{"formula": "cubic CsAuCl3", "xc": "r²SCAN+rVV10", "remark": "metallic, and in good metals electrons carry most of the heat", "Pugh ratio (K/G)": 2.60, "P-wave velocity VP [km/s]": 3.59, "shear wave velocity [km/s]": 1.81, "average elastic wave velocity vm [km/s]": 2.03, "Debye temperature [K]": 202, "theoretical minimum κL [W/m·K]": 0.45}
{"formula": "Na6MnTe4", "sg": "P63mc", "xc": "r²SCAN+rVV10", "Pugh ratio (K/G)": 2.64, "P-wave velocity VP [km/s]": 3.09, "shear wave velocity [km/s]": 1.55, "average elastic wave velocity vm [km/s]": 1.74, "Debye temperature [K]": 166, "theoretical minimum κL [W/m·K]": 0.36}
{"formula": "SrRh2GeAs", "sg": "No. 107", "xc": "DFT (r2SCAN)", "remark": "metallic, and in good metals electrons carry most of the heat", "Pugh ratio (K/G)": 1.71, "P-wave velocity VP [km/s]": 4.23, "shear wave velocity [km/s]": 2.42, "average elastic wave velocity vm [km/s]": 2.69, "Debye temperature [K]": 299, "theoretical minimum κL [W/m·K]": 0.70}
{"formula": "Ta3V3Sb2", "sg": "R32", "xc": "DFT (r2SCAN)", "remark": "metallic, and in good metals electrons carry most of the heat", "Pugh ratio (K/G)": 2.16, "P-wave velocity VP [km/s]": 5.12, "shear wave velocity [km/s]": 2.74, "average elastic wave velocity vm [km/s]": 3.06, "Debye temperature [K]": 357, "theoretical minimum κL [W/m·K]": 0.91}
{"formula": "bismuth sulphate", "sg": "No. 15", "xc": "DFT (r2SCAN)", "Pugh ratio (K/G)": 1.42, "P-wave velocity VP [km/s]": 4.02, "shear wave velocity [km/s]": 2.43, "average elastic wave velocity vm [km/s]": 2.68, "Debye temperature [K]": 329, "theoretical minimum κL [W/m·K]": 0.84}
{"formula": "MgNb4Rh5", "sg": "No. 123", "xc": "DFT (r2SCAN)", "remark": "metallic, and in good metals electrons carry most of the heat", "Pugh ratio (K/G)": 2.71, "P-wave velocity VP [km/s]": 5.53, "shear wave velocity [km/s]": 2.75, "average elastic wave velocity vm [km/s]": 3.09, "Debye temperature [K]": 369, "theoretical minimum κL [W/m·K]": 0.99}
{"formula": "Cs2ZrTe3", "sg": "No. 63", "xc": "r²SCAN+rVV10", "Pugh ratio (K/G)": 3.19, "P-wave velocity VP [km/s]": 2.30, "shear wave velocity [km/s]": 1.08, "average elastic wave velocity vm [km/s]": 1.22, "Debye temperature [K]": 102, "theoretical minimum κL [W/m·K]": 0.20}
{"formula": "La3ScSb2", "sg": "No. 71", "xc": "r²SCAN+rVV10", "remark": "metallic, and in good metals electrons carry most of the heat", "Pugh ratio (K/G)": 2.02, "P-wave velocity VP [km/s]": 3.81, "shear wave velocity [km/s]": 2.08, "average elastic wave velocity vm [km/s]": 2.32, "Debye temperature [K]": 220, "theoretical minimum κL [W/m·K]": 0.45}
{"formula": "AgBiTeO6", "sg": "No. 163", "xc": "DFT (r2SCAN)", "Pugh ratio (K/G)": 4.06, "P-wave velocity VP [km/s]": 3.87, "shear wave velocity [km/s]": 1.67, "average elastic wave velocity vm [km/s]": 1.88, "Debye temperature [K]": 231, "theoretical minimum κL [W/m·K]": 0.68}
{"formula": "scandium nickel borocarbide", "sg": "No. 139", "xc": "DFT (r2SCAN)", "remark": "metallic, and in good metals electrons carry most of the heat", "Pugh ratio (K/G)": 2.68, "P-wave velocity VP [km/s]": 7.62, "shear wave velocity [km/s]": 3.81, "average elastic wave velocity vm [km/s]": 4.27, "Debye temperature [K]": 590, "theoretical minimum κL [W/m·K]": 1.8}
{"formula": "Cr23C6-type Ni23B6", "xc": "DFT (r2SCAN)", "remark": "metallic, and in good metals electrons carry most of the heat", "Pugh ratio (K/G)": 2.47, "P-wave velocity VP [km/s]": 6.58, "shear wave velocity [km/s]": 3.37, "average elastic wave velocity vm [km/s]": 3.78, "Debye temperature [K]": 531, "theoretical minimum κL [W/m·K]": 1.7}
{"formula": "TaCoGa", "sg": "No. 189", "xc": "DFT (r2SCAN)", "remark": "metallic, and in good metals electrons carry most of the heat", "Pugh ratio (K/G)": 1.89, "P-wave velocity VP [km/s]": 5.36, "shear wave velocity [km/s]": 2.99, "average elastic wave velocity vm [km/s]": 3.33, "Debye temperature [K]": 411, "theoretical minimum κL [W/m·K]": 1.1}
{"formula": "Sc4PSe3", "sg": "No. 139", "xc": "DFT (r2SCAN)", "remark": "metallic, and in good metals electrons carry most of the heat", "Pugh ratio (K/G)": 1.63, "P-wave velocity VP [km/s]": 5.92, "shear wave velocity [km/s]": 3.44, "average elastic wave velocity vm [km/s]": 3.81, "Debye temperature [K]": 419, "theoretical minimum κL [W/m·K]": 0.97}
{"formula": "Ti4ZnBi", "sg": "No. 65", "xc": "DFT (r2SCAN)", "remark": "metallic, and in good metals electrons carry most of the heat", "Pugh ratio (K/G)": 3.15, "P-wave velocity VP [km/s]": 4.55, "shear wave velocity [km/s]": 2.15, "average elastic wave velocity vm [km/s]": 2.42, "Debye temperature [K]": 276, "theoretical minimum κL [W/m·K]": 0.72}
{"formula": "YMgCo2Ge2", "sg": "No. 164", "xc": "DFT (r2SCAN)", "remark": "metallic, and in good metals electrons carry most of the heat", "Pugh ratio (K/G)": 1.58, "P-wave velocity VP [km/s]": 5.46, "shear wave velocity [km/s]": 3.20, "average elastic wave velocity vm [km/s]": 3.55, "Debye temperature [K]": 417, "theoretical minimum κL [W/m·K]": 1.0}
{"formula": "PdCuGe", "sg": "C2/m", "xc": "DFT (r2SCAN)", "remark": "metallic, and in good metals electrons carry most of the heat", "Pugh ratio (K/G)": 3.91, "P-wave velocity VP [km/s]": 4.36, "shear wave velocity [km/s]": 1.91, "average elastic wave velocity vm [km/s]": 2.15, "Debye temperature [K]": 263, "theoretical minimum κL [W/m·K]": 0.77}
{"formula": "La2CoCuGe4", "sg": "No. 38", "xc": "DFT (r2SCAN)", "remark": "metallic, and in good metals electrons carry most of the heat", "Pugh ratio (K/G)": 1.78, "P-wave velocity VP [km/s]": 4.67, "shear wave velocity [km/s]": 2.65, "average elastic wave velocity vm [km/s]": 2.94, "Debye temperature [K]": 324, "theoretical minimum κL [W/m·K]": 0.76}
{"formula": "SrSnS2", "sg": "P4/mmm", "xc": "r²SCAN+rVV10", "Pugh ratio (K/G)": 1.88, "P-wave velocity VP [km/s]": 4.76, "shear wave velocity [km/s]": 2.66, "average elastic wave velocity vm [km/s]": 2.96, "Debye temperature [K]": 299, "theoretical minimum κL [W/m·K]": 0.64}
{"formula": "Zr2Se3", "sg": "No. 15", "xc": "DFT (r2SCAN)", "remark": "metallic, and in good metals electrons carry most of the heat", "Pugh ratio (K/G)": 1.66, "P-wave velocity VP [km/s]": 4.87, "shear wave velocity [km/s]": 2.81, "average elastic wave velocity vm [km/s]": 3.12, "Debye temperature [K]": 326, "theoretical minimum κL [W/m·K]": 0.72}
{"formula": "K2LiBP2O8", "sg": "No. 14", "xc": "DFT (r2SCAN)", "Pugh ratio (K/G)": 1.68, "P-wave velocity VP [km/s]": 6.12, "shear wave velocity [km/s]": 3.53, "average elastic wave velocity vm [km/s]": 3.91, "Debye temperature [K]": 497, "theoretical minimum κL [W/m·K]": 1.3}
{"formula": "Ca2InTaO6", "sg": "P21/c", "xc": "DFT (r2SCAN)", "Pugh ratio (K/G)": 1.95, "P-wave velocity VP [km/s]": 6.65, "shear wave velocity [km/s]": 3.67, "average elastic wave velocity vm [km/s]": 4.09, "Debye temperature [K]": 525, "theoretical minimum κL [W/m·K]": 1.4}
{"formula": "Mn16SiC4", "sg": "No. 12", "xc": "DFT (r2SCAN)", "remark": "metallic, and in good metals electrons carry most of the heat", "Pugh ratio (K/G)": 1.27, "P-wave velocity VP [km/s]": 5.80, "shear wave velocity [km/s]": 3.60, "average elastic wave velocity vm [km/s]": 3.97, "Debye temperature [K]": 526, "theoretical minimum κL [W/m·K]": 1.4}
{"formula": "Rh4CuIn3", "sg": "P4/mmm", "xc": "DFT (r2SCAN)", "remark": "metallic, and in good metals electrons carry most of the heat", "Pugh ratio (K/G)": 2.48, "P-wave velocity VP [km/s]": 5.00, "shear wave velocity [km/s]": 2.56, "average elastic wave velocity vm [km/s]": 2.87, "Debye temperature [K]": 342, "theoretical minimum κL [W/m·K]": 0.90}
{"formula": "BaCaRhIn2", "sg": "No. 123", "xc": "DFT (r2SCAN)", "remark": "metallic, and in good metals electrons carry most of the heat", "Pugh ratio (K/G)": 2.07, "P-wave velocity VP [km/s]": 3.82, "shear wave velocity [km/s]": 2.07, "average elastic wave velocity vm [km/s]": 2.31, "Debye temperature [K]": 223, "theoretical minimum κL [W/m·K]": 0.46}
{"formula": "Ce2(C3H2O6)3·6H2O", "sg": "No. 155", "xc": "r²SCAN+rVV10", "Pugh ratio (K/G)": 2.79, "P-wave velocity VP [km/s]": 4.98, "shear wave velocity [km/s]": 2.45, "average elastic wave velocity vm [km/s]": 2.75, "Debye temperature [K]": 372, "theoretical minimum κL [W/m·K]": 1.1}
{"formula": "CsAuF4", "sg": "Immm", "xc": "DFT (r2SCAN)", "Pugh ratio (K/G)": 2.43, "P-wave velocity VP [km/s]": 2.40, "shear wave velocity [km/s]": 1.24, "average elastic wave velocity vm [km/s]": 1.39, "Debye temperature [K]": 155, "theoretical minimum κL [W/m·K]": 0.38}
{"formula": "TaNb2W2Mo4", "sg": "No. 12", "xc": "DFT (r2SCAN)", "remark": "metallic, and in good metals electrons carry most of the heat", "Pugh ratio (K/G)": 2.40, "P-wave velocity VP [km/s]": 5.57, "shear wave velocity [km/s]": 2.89, "average elastic wave velocity vm [km/s]": 3.23, "Debye temperature [K]": 379, "theoretical minimum κL [W/m·K]": 0.98}
{"formula": "V4CrPt5", "sg": "P4/mmm", "xc": "DFT (r2SCAN)", "remark": "metallic, and in good metals electrons carry most of the heat", "Pugh ratio (K/G)": 1.62, "P-wave velocity VP [km/s]": 5.25, "shear wave velocity [km/s]": 3.05, "average elastic wave velocity vm [km/s]": 3.39, "Debye temperature [K]": 416, "theoretical minimum κL [W/m·K]": 1.1}
{"formula": "MgZnSi2O6", "sg": "No. 15", "xc": "DFT (r2SCAN)", "Pugh ratio (K/G)": 1.51, "P-wave velocity VP [km/s]": 7.13, "shear wave velocity [km/s]": 4.22, "average elastic wave velocity vm [km/s]": 4.68, "Debye temperature [K]": 629, "theoretical minimum κL [W/m·K]": 1.8}
{"formula": "LMP", "sg": "No. 63", "xc": "r²SCAN+U", "Pugh ratio (K/G)": 2.13, "P-wave velocity VP [km/s]": 7.20, "shear wave velocity [km/s]": 3.87, "average elastic wave velocity vm [km/s]": 4.32, "Debye temperature [K]": 589, "theoretical minimum κL [W/m·K]": 1.7}
{"formula": "PtTiF6", "sg": "No. 12", "xc": "r²SCAN+rVV10", "Pugh ratio (K/G)": 2.42, "P-wave velocity VP [km/s]": 3.25, "shear wave velocity [km/s]": 1.68, "average elastic wave velocity vm [km/s]": 1.88, "Debye temperature [K]": 236, "theoretical minimum κL [W/m·K]": 0.65}
{"formula": "Cr4GaC2P", "sg": "No. 187", "xc": "DFT (r2SCAN)", "remark": "metallic, and in good metals electrons carry most of the heat", "Pugh ratio (K/G)": 1.61, "P-wave velocity VP [km/s]": 6.51, "shear wave velocity [km/s]": 3.79, "average elastic wave velocity vm [km/s]": 4.20, "Debye temperature [K]": 555, "theoretical minimum κL [W/m·K]": 1.5}